[DFT (r2SCAN)] WCrPt2 (space group Cmmm, #65) (remark: not the ground state): ρ = 17.35 g/cm^3, average nearest-neighbor distance = 2.736 Å, length of lattice vector a = 5.471 Å, lattice parameter b = 7.905 Å, unit-cell parameter c = 2.771 Å, avg. NN distance at the Cr site (12 neighbors) = 2.767 Å
[DFT (r2SCAN)] Zr4Ir3RhPt4Zn4 (space group P-43m, #215): ρ = 13.44 g/cm^3, average nearest-neighbor distance = 2.753 Å, length of lattice vector a = 6.364 Å, avg. NN distance at the Zr site (8 neighbors) = 2.756 Å
[DFT (PBEsol)] Ta4ReWTiMn (space group Pmm2, #25): ρ = 15.70 g/cm^3, average nearest-neighbor distance = 2.692 Å, length of lattice vector a = 3.153 Å, lattice parameter b = 13.42 Å, unit-cell parameter c = 8.974 Å, avg. NN distance at the Ti site (8 neighbors) = 2.798 Å
[DFT (r2SCAN)] Hf2TaWC4 (space group C2/m, #12): ρ = 13.92 g/cm^3, average nearest-neighbor distance = 2.235 Å, length of lattice vector a = 10.62 Å, lattice parameter b = 3.184 Å, unit-cell parameter c = 5.512 Å, β (conventional cell) = 99.90 degrees
[DFT (PBEsol)] Na2CO3 (soda ash) (space group P21/m, #11): ρ = 2.394 g/cm^3, average nearest-neighbor distance = 1.618 Å, length of lattice vector a = 3.236 Å, lattice parameter b = 9.527 Å, unit-cell parameter c = 4.771 Å, β (conventional cell) = 91.80 degrees; vs experiment: Na2CO3 (C2/m): density 2.5 g/cm³ (298 K)
[DFT (r2SCAN)] CrBiSe2 (space group R-3m, #166): ρ = 7.026 g/cm^3, average nearest-neighbor distance = 2.616 Å, length of lattice vector a = 3.651 Å, unit-cell parameter c = 25.74 Å, avg. NN distance at the Se site (3 neighbors) = 2.516 Å
[DFT (r2SCAN)] Ta7Ru (space group I4/mmm, #139): ρ = 16.38 g/cm^3, average nearest-neighbor distance = 2.804 Å, length of lattice vector a = 4.606 Å, unit-cell parameter c = 13.07 Å, average Ta-site bond length (first coordination sphere) = 2.957 Å
[DFT (r2SCAN)] MoPdGe2Si2 (space group R-3m, #166): ρ = 6.674 g/cm^3, average nearest-neighbor distance = 2.543 Å, length of lattice vector a = 3.883 Å, unit-cell parameter c = 23.09 Å, avg. NN distance at the Mo site (8 neighbors) = 2.617 Å
[DFT (PBEsol)] U3O8 (space group Cmmm), started as C222: ρ = 8.516 g/cm^3, average nearest-neighbor distance = 2.088 Å, length of lattice vector a = 6.934 Å, lattice parameter b = 11.48 Å, unit-cell parameter c = 4.125 Å, shortest U nearest-neighbor distance = 2.062 Å; vs experiment: U3O8 (orthorhombic, Amm2): density 8.3 g/cm³ (293 K)
[r2SCAN+rVV10] MnPt2Se6 (space group C2/m, #12), alternating spin-up and spin-down (110) planes: ρ = 7.628 g/cm^3, average nearest-neighbor distance = 2.500 Å
[DFT (r2SCAN)] Ga3Al2N2P3 (space group Cm, #8): ρ = 3.972 g/cm^3, average nearest-neighbor distance = 2.076 Å, length of lattice vector a = 18.62 Å, lattice parameter b = 3.565 Å, unit-cell parameter c = 5.018 Å, β (conventional cell) = 105.5 degrees
[DFT (PBEsol)] BaZnBiH (space group P3m1, #156): ρ = 7.260 g/cm^3, average nearest-neighbor distance = 2.209 Å, length of lattice vector a = 4.606 Å, unit-cell parameter c = 5.138 Å, avg. NN distance at the Ba site (3 neighbors) = 2.685 Å